Formula & Symmetry & Case & Method & Result & measured \\
\hline
2H-ScCuO₂ & P6₃/mmc & - & PET-MAD-S 1.6 (machine-learned potential) & κ_l,avg (300 K) 24.61 W/(m·K); κ_L perpendicular to c at room temperature 20.93 W/(m·K); lattice thermal conductivity κ_L along c at room temperature 31.96 W/(m·K); isotopically pure lattice thermal conductivity κ_pure at room temperature, averaged over x, y and z 25.27 W/(m·K) & - \\
zinc-blende BeSe & F-43m & - & PET-OMAD-S+D3(BJ) (machine-learned potential) & κ_l,avg (300 K) 121.4 W/(m·K); isotopically pure lattice thermal conductivity κ_pure at room temperature, averaged over x, y and z 264.9 W/(m·K) & - \\
C2 Pd1 Rb2 & P3̄m1 & - & PET-OMat-S (machine-learned potential) & κ_l,avg (300 K) 4.532 W/(m·K); κ_L perpendicular to c at room temperature 1.274 W/(m·K); lattice thermal conductivity κ_L along c at room temperature 11.05 W/(m·K); isotopically pure lattice thermal conductivity κ_pure at room temperature, averaged over x, y and z 4.663 W/(m·K) & - \\
zinc-blende CdSe & - & (111) biaxial strain, ε = +2.4% & PET-MAD-S 1.6+D3(BJ) (machine-learned potential) & κ_l,avg (300 K) 9.400 W/(m·K); κ_L perpendicular to c at room temperature 9.585 W/(m·K); lattice thermal conductivity κ_L along c at room temperature 9.029 W/(m·K); isotopically pure lattice thermal conductivity κ_pure at room temperature, averaged over x, y and z 9.670 W/(m·K) & CdSe (hexagonal, P63mc): thermal conductivity = 6.9 W/(m K) (single crystal, along c, undoped); unstrained CdSe (hexagonal, point group 6mm, P63mc): thermal conductivity = 6.2 W/(m K) (single crystal, in the basal plane, 293 K); unstrained CdSe (wurtzite, P63mc): thermal conductivity = 6.2 W/(m K) (single crystal) \\